Calculated properties

## monoclinic Rb2Li2SnO4 (space group No. 12)
PBEsol results
hole mass (harmonic mean over directions): 1.955 m_e
shear modulus (Hill average): 38.67 GPa
Young's modulus (Hill average): 97.87 GPa
Poisson's ratio (Hill average): 0.265
longitudinal speed of sound in a polycrystal: 4.906 km/s

## Ba3S2Te (space group P-3m1)
MVS results
hole mass (harmonic mean over directions): 0.696 m_e